Q: What does PET-MAD-S 1.6 (machine-learned potential) give for Ge2Sb2SeSTe3 [Cm] (remark: doubtful: the cell and its end members may not have kept one structure)?
A: The energy of mixing from Ge2Sb2Se2Te3 and Ge2Sb2S2Te3 in the Cm structure is 2.701 meV/atom.